{"formula": "trigonal LaGeNbO6", "sg": "P-31c", "xc": "PBEsol+DMFT", "largest lasting moment of a d shell in the paramagnet [μB]": 0.024, "largest instantaneous moment of a d shell [μB]": 1.343}
{"formula": "rhombohedral Rb2O", "sg": "R-3m", "xc": "SevenNet-0 (machine-learned potential)", "elastic constant C11 [GPa]": 27.71, "elastic constant C12 [GPa]": 5.49, "elastic constant C13 [GPa]": -0.01, "elastic constant C33 [GPa]": -0.01, "elastic constant C44 [GPa]": 0.00}
{"formula": "trigonal Ga2Zn2YLa", "sg": "P-3m1", "xc": "HSE", "density of states within about 0.2 eV of the Fermi level [states/eV per atom]": 0.325}
{"formula": "hexagonal GaFe6Si", "sg": "P-6m2", "xc": "MS2", "density of states within about 0.2 eV of the Fermi level [states/eV per atom]": 0.515, "spin polarisation near the Fermi level [%]": -5.53, "largest spin moment on one atom [μB]": 2.200}
{"formula": "tetragonal PtNi2Ti", "sg": "P4/mmm", "case": "+1.5% equibiaxial strain in (001)", "xc": "EAM (force field)", "remark": "doubtful: it relaxed to a cell whose proportions differ from the given one's by over 8%", "volume [Å³/atom]": 13}
{"formula": "rhombohedral HfCo2NiO6", "sg": "R3", "case": "+1.6% equibiaxial strain in (0001)", "xc": "GGA-PBEsol", "lattice constant a [Å]": 5.058, "lattice constant c [Å]": 13.00, "density [g/cm³]": 7.798, "mean distance to the nearest neighbour [Å]": 1.935, "shortest distance from Co to its first shell of neighbours [Å]": 1.911, "longest distance from Co to its first shell of neighbours [Å]": 1.982}
{"formula": "orthorhombic LaCdSrBaTe4", "sg": "Imma", "case": "ordering with Imma symmetry, 100% of pairs unlike", "xc": "GGA-PBEsol", "energy of formation [eV/atom]": -1.3}
{"formula": "orthorhombic Zn3Cu2PdSc2Hf", "sg": "Amm2", "case": "+0.75% equibiaxial strain in (001)", "xc": "GGA-PBEsol", "volume [Å³/atom]": 16}
{"formula": "triclinic C9H5N", "sg": "P-1", "case": "+1.5% equibiaxial strain in (001)", "xc": "r²SCAN+rVV10", "energy relative to the unstrained cell [meV/atom]": 0.240, "mean in-plane stress, positive in tension [GPa]": 0.204}
{"formula": "tetragonal Sn2Ag3Ni3", "sg": "P4mm", "case": "-1.2% equibiaxial strain in (001)", "xc": "r²SCAN", "lattice constant a [Å]": 4.047, "lattice constant c [Å]": 7.631, "density [g/cm³]": 9.794, "mean distance to the nearest neighbour [Å]": 2.660, "shortest distance from Ag to its first shell of neighbours [Å]": 2.744, "longest distance from Ag to its first shell of neighbours [Å]": 3.106}
{"formula": "tetragonal InCuBa2O3S", "sg": "P4/nmm", "xc": "M06-SX", "onset of strong absorption (10 per μm) [eV]": 3.987, "reflectance at 589 nm [%]": 15.66, "refractive index at 589 nm": 2.309, "extinction coefficient at 589 nm": 0.008, "refractive index at 193 nm": 2.338, "extinction coefficient at 193 nm": 0.693}
{"formula": "monoclinic Cu2Mn", "sg": "P2_1/m", "xc": "SevenNet-l3i5 (machine-learned potential)", "remark": "doubtful: it relaxed to a cell whose proportions differ from the given one's by over 8%", "elastic Debye temperature [K]": 297.0}